First-principles data

Task: estimate the HSE06 (CP2K, on relaxed structures) result for H migration in the +1 charge state along the O–Si⁴⁺–O path at a thick Si(001)/SiO₂ interface (model D, around site 16, Si–O–Si angles 131° and 139°).
Answer: formation energy relative to the equally charged host, with the atom's chemical potential taken in crystalline Si -1.67 eV and net energy change on hopping 0.433 eV

Task: estimate the HSE06 (CP2K, on a learned potential's structure) result for the interfacial B jump along Si(III)-O-Si(III) in Si(110)/SiO₂ with a charge of +1 (structure E, across site 21, bridge angle 139°).
Answer: formation energy relative to the equally charged host, with the atom's chemical potential taken in crystalline Si 1.36 eV and net energy change on hopping -0.113 eV